DFT results

HISS gives an O vacancy near the interface of HfO2/SiO2 on Si(001) (1.1 Å into the amorphous HfO2 from interface 2, the first interface of SiO2 with HfO2, total charge 0, reaction: the O vacancy + H2 → 2 H on its cations) (remark: one path at one site in one model; the H2 is bound to the site; not checked against measurements) an energy of the final state relative to the neutral site alone and H2 in the gas of -1.78 eV. ωB97M-V/SMD//B3LYP-D4 predicts that the first intermediate in the aqueous cleavage of the Si-C bond of Si(OH)F2-CH3 (a cluster model of a low-k organosilicate) by HF2⁻ (3 further explicit waters, etchant at 1 mol/L, associative path; at this point: adduct) has a Si-C Wiberg bond order (bond to the leaving group) of 0.78, an intrinsic atomic orbital charge on the central Si of 1.90 e and an intrinsic atomic orbital charge on the leaving C of -0.93 e. r²SCAN+rVV10 with PBEsol's Born charges and ε∞ predicts that perovskite SrTiO3 with 1 Sc for Ti and 1 interstitial H in 8 formula units (lowest arrangement found, stress-free, space group P1, pseudocubic axes a ≤ b ≤ c, single domain at 0 K and fixed strain) (remark: this method missed its lab check; the cell is polar, so this may be a frozen ferroelectric's response; omits the quantum motion that keeps real SrTiO3 non-polar) has a permittivity between fields of ±1 MV/cm (along b) of 133, a polarization induced by 1 MV/cm (along b, in the stiffer sense) of 10.80 μC/cm², an energy density stored at 1 MV/cm (along b, in the stiffer sense) of 3.69 J/cm³, a polarization induced by 1 MV/cm (along b, in the softer sense) of 12.57 μC/cm² and an energy density stored at 1 MV/cm (along b, in the softer sense) of 4.09 J/cm³. rev-vdW-DF2 predicts that the elementary step Si3H8(ads) + Br(ads) → SiH3SiH2SiH2(ads) + HBr(ads) on C54-TiSi2(111) with Si termination (remark: not checked against measurements) has a reaction energy (each species adsorbed separately) of 0.77 eV. HSE06 on r²SCAN+rVV10 geometries predicts that Li-site Yb at the (11-20) 180° domain boundary in R3c LiNbO3 (wall of Y type, charge +2, defect at (0.25, 0.25, 0.25) in the non-polar parent phase's rhombohedral cell, coverage of one defect per 82 Å² of wall) (remark: not checked against measurements; uncorrected for its images' field, which can attract the wall) has a binding energy to the wall (positive if they attract) of 0.027 eV and a size of its energy difference between the two domains of 0.002 eV. DFT (r2SCAN) predicts that Ni at the coincidence interface of Cu(111) with Ti-terminated TiN(111) (one solute atom per 0.66 nm², matched at 4:3 surface cells, rotated by 30°, TiN strained by -2.4% and -2.4%) (remark: this method missed its lab check; an idealized interface, with no sites tried inside the TiN; the conductor would break within itself first) has a Rice-Wang change in the work of separation per solute atom (negative if embrittling) (solute on the Cu fracture surface) of 0.27 eV and a change in the work of separation per area (solute on the Cu fracture surface) of 0.07 J/m². r²SCAN+rVV10 gives Co-doped Pbcn Hf0.5Zr0.5O2 (3.12 cat.% Co) with compensating O vacancies on 1.56% of O sites (zero stress, one Zr16Hf15CoO63 special quasirandom structure (SQS)) a volume per cation site of 36.40 Å³ and a net spin moment of the cell (from a start with parallel spins) of 3 μB. RPBE//rev-vdW-DF2 gives SiH3SiH2SiH2 adsorbed on Sc/Si-terminated ScSi(010) (axes c < a < b) (remark: the same calculation in rev-vdW-DF2 missed its lab check; the program warned about an electronic state) a formation energy (against SiH4(g) and H2(g)) of -0.98 eV. r²SCAN on r²SCAN+rVV10 geometries predicts that a Si atom (in H8NSi3; bonded to 3 H and N; one of 2 alike) of reacted trisilylamine (split into H8NSi3 (on Al and O) and H (on Al)) on bare, unpassivated (0001) surface of the α polymorph of Al2O3 (surface coverage 0.73 nm⁻²) (remark: other products may be lower) has a Bader charge of Si (ground state) of 2.73 e, a Bader charge of Si (with the core hole, counting its charge) of 1.98 e, an adsorbate's gain of Bader electrons with the core hole (which overstates the charge transfer) of 0.13 and a range of the initial-state Si 2p3/2 shifts over the like atoms (highest less lowest) of 0.05 eV. HSE06 on r²SCAN geometries predicts that a Ga atom (neighbours O at 1.76, 1.77 and 1.80 Å; nearest metal Ga at 3.07 Å; 2.54 Å from the defect) at an O vacancy (charge +2; the missing O was bonded to 1 In, 1 Ga and 1 Zn; nearest metals Zn at 1.9 Å, In at 2.2 Å, Ga at 2.5 Å, Ga at 3.2 Å and Ga at 3.3 Å) in low-density amorphous InGaZnO4 (4.75 g/cm³) (remark: such values missed their lab check; a learned potential made the glass) has a quadrupole coupling C_Q of ⁷¹Ga of 62.8 MHz and a field-gradient asymmetry η of 0.20. scalar-relativistic r²SCAN gives a free pair of neutral silicon and lutetium atoms (lowest-lying state found, measured from the free-atom dissociation limit) (remark: not checked against measurements) an interaction energy (1.2 Å apart) of 47.57 eV, an interaction energy (1.3 Å apart) of 30.41 eV, an interaction energy (1.4 Å apart) of 19.44 eV, an interaction energy (1.5 Å apart) of 12.31 eV, an interaction energy (1.6 Å apart) of 7.577 eV and an interaction energy (1.8 Å apart) of 2.122 eV. PBEsol + Landauer transport gives W at the symmetric tilt GB in hcp Ru with boundary plane (11-21) and tilt axis [1-100] (dopant on Ru site, 1.19 dopant atoms/nm²) (remark: the same calculation in r2SCAN missed its lab check on pure metals' clean boundaries; may not be converged) a specific resistance added to the clean boundary's of 0.037 fΩ m², a specific resistance of 0.435 fΩ m², a mean electron reflection probability of 40.4 % and a Landauer conductance per area of 0.9295 ×10¹⁵ S/m². LAK predicts that Heusler Ni2TiGa [Fm-3m] (structure optimized with r2SCAN) (remark: the lattice has imaginary phonons at 295 K in one or more functionals) has a ballistic conductance per area (across the (001) plane) of 0.670 ×10¹⁵ S/m², a ballistic conductance per area (across the (110) plane) of 0.744 ×10¹⁵ S/m² and a ballistic conductance per area (across the (111) plane) of 0.788 ×10¹⁵ S/m². RPBE//rev-vdW-DF2 gives the reaction Ir(cyclo[CCHCHCHCH])(C2H4)2* → Ir(C2H4)2* + cyclo[CCHCHCHCH]* on Al/Ir-terminated IrAl(110) an activation barrier from the adsorbed reactant of 0.53 eV. ωB97M-V//ωB97X-D3(BJ) gives the gas-phase dissociative ionization e⁻ + IrCp(OH2) → IrCp + H2O⁺ + 2 e⁻ (remark: not checked against measurements; a ground state's spin is unsure) a thermochemical threshold energy at 0 K of 13.38 eV. DFT (r2SCAN) predicts that Mo [Im-3m] (in shear on (112) along [11-1], other stresses relaxed) has a true shear stress (at 1.4% shear strain) of 1.88 GPa, a true shear stress (at 3.5% shear strain) of 4.75 GPa, a true shear stress (at 7% shear strain) of 9.17 GPa, a true shear stress (at 10.5% shear strain) of 12.6 GPa, a true shear stress (at 14% shear strain) of 15.1 GPa and a true shear stress (at 17.5% shear strain) of 16.6 GPa. DFT-PBEsol gives polar orthorhombic (Pca21) ZrO2 with Lu on 6.25% of the cation sites and compensating vacancies on 1.56% of the O sites ((001) film at -2% biaxial strain, one quasi-random Zr30Lu2O63 cell, single domain, axis 1 the long one and 3 along the polarization as counted from fluorite) (remark: not checked against measurements; functionals disagree widely) a piezoelectric constant d33,f of a clamped film (along its normal) of -1.88 pm/V. ωB97M-V//r²SCAN+rVV10 predicts that the reaction SiH2(g) + H* → SiH3* (insertion in a surface bond) at a surface Ge atom next to Ge on Si(001)-(2×1):H (surface cell area 2.36 nm²) (remark: not checked against measurements; a structure isn't fully relaxed) has a reaction energy (from the separated reactants to the product) of -2.82 eV. DFT (r2SCAN) gives F on C's site next to Ga on Si's site in 4H-SiC [P63mc] (4H polytype, charge 0, Cs symmetry, local vibrational mode: the only one, mainly a stretch of Si-F, in a phonon gap) (remark: its lab check passed, but had no case like this) a harmonic wavenumber of 697 cm-1 and a harmonic wavenumber (³⁰Si in place of ²⁸Si at a Si 1.65 Å from the defect's F) of 690 cm-1. HSE06 (partly with r²SCAN force constants) + T-matrix and Boltzmann transport gives P replacing B in cubic boron arsenide [F-43m] (neutral charge state) (remark: the same calculation in r2SCAN missed its lab check; rough, as its electronic state depends on the k-points; the force constants are rough) a threshold defect concentration (lowering the lattice thermal conductivity at 300 K by 10%) of 3.7e+17 cm⁻³ and a threshold defect concentration (lowering the lattice thermal conductivity at 300 K by 50%) of 3.8e+18 cm⁻³. LAK on r²SCAN geometries predicts that an O atom (neighbours Zn at 1.93 Å (which has 4 O), Zn at 1.96 Å (4 O), In at 2.12 Å (5 O); 2.46 Å from the defect) at interstitial H (charge -1; as H on metal; nearest metals Zn at 1.6 Å, Zn at 1.7 Å, Zn at 2.7 Å, Zn at 2.8 Å and In at 2.8 Å) in amorphous In-Zn-O with In:Zn = 1:5 (remark: such values missed their lab check; a learned potential made the glass; usually not the lowest form at this charge) has a quadrupole coupling C_Q of ¹⁷O of 2.30 MHz and a field-gradient asymmetry η of 0.82. DFT (r2SCAN) predicts that C on Si's site next to Ti on Si's site in β-Si3N4 [P63/m] (charge +1, C1 symmetry, local vibrational mode: the highest of 2, mainly a stretch of N-C) has a harmonic wavenumber of 1306 cm-1, a harmonic wavenumber (¹³C in place of ¹²C at the defect's C) of 1274 cm-1 and a harmonic wavenumber (¹⁵N in place of ¹⁴N at an N 1.36 Å from the defect's C) of 1296 cm-1. binary-encounter-Bethe (BEB) theory on Hartree-Fock orbitals with an ωB97M-V threshold gives gaseous InBr2I (name: dibromoiodoindium) (remark: not checked against measurements) a total electron-impact ionization cross section at 10 eV of 0.00161 Å², a total electron-impact ionization cross section at 12 eV of 0.766 Å², a total electron-impact ionization cross section at 15 eV of 3.66 Å², a total electron-impact ionization cross section at 20 eV of 7.91 Å², a total electron-impact ionization cross section at 30 eV of 12.6 Å² and a total electron-impact ionization cross section at 50 eV of 15.8 Å². r²SCAN on r²SCAN+rVV10 geometries predicts that a free-standing ZrO2 slab (parent phase: monoclinic P21/c, orientation: (111), cation layers: 5) (ε_xx = ε_yy = +3%, clean slab) (remark: not checked against measurements) has a surface energy (mean of both faces, relative to the equally strained crystal) of 1.4 J/m2, an energy relative to the bulk monoclinic (P21/c) phase without strain of 513.1 meV per cation, an energy of the equally strained crystal that it was cut from relative to the bulk monoclinic (P21/c) phase without strain of 44.9 meV per cation and a magnitude of the difference between its faces' vacuum levels of 0.00 eV.